Simulation summary

[DFT-HSE06] all-amorphous Al2O3-on-InGaZn4O7 stack, O atom (bonded to 3 Al at 1.77 to 1.79 Å; 1.7 Å from the defect's centre; 3.7 Å into the amorphous Al2O3 from the interface) at an O vacancy with added H (charge +3; 3.7 Å into the amorphous Al2O3 from the interface) in a stack (remark: one small model of the interface; includes a wider rearrangement of the stack; atoms move off their sites; the passivant doesn't stay bonded at the defect; a lower structure may be missing): IAO atomic charge of oxygen in the electronic ground state = -0.90 e
[DFT-HSE06] atomistic model 2 of the all-amorphous SiO2-on-InGaZnO4 stack, O atom (bonded to 1 H at 0.97 Å, 1 Ga at 1.98 Å, 1 Zn at 2.22 Å and 1 In at 2.24 Å; bonded to the added H; 3.1 Å into the amorphous InGaZnO4 from the interface) at Mg on Ga's site with added H (charge 0; 3.3 Å into the amorphous InGaZnO4 from the interface) in a stack (remark: one small model of the interface): IAO atomic charge of oxygen in the electronic ground state = -0.80 e
[HSE06 on HSE06+D3(BJ) geometries] single-layer WS2 with an amorphous HfO2 overlayer, O atom (bonded to 3 Hf at 1.99 to 2.08 Å; 4.4 Å from the defect's centre; 4.1 Å into the amorphous HfO2 from the other interface) at an O vacancy (charge 0; 6.2 Å into the amorphous HfO2 from the interface) in a stack (remark: one small model of the interface): IAO atomic charge of oxygen in the electronic ground state = -0.74 e
[DFT-HSE06] Si(001)–HfO2 interface, O atom (bonded to 1 Si at 1.63 Å and 1 Hf at 2.07 Å with an angle of 137°; 3.6 Å from the defect's centre; 0.9 Å into the amorphous HfO2 from the interface) at a Si dangling bond (backed by three Si) with added Cl (charge 0; at the interface) in a stack (remark: one small model of the interface): IAO atomic charge of oxygen in the electronic ground state = -0.87 e